First-principles data

Task: estimate the DFT-HSE06 result for Hf2PtSi2 (Immm).
Answer: ΔEf -1.1 eV/atom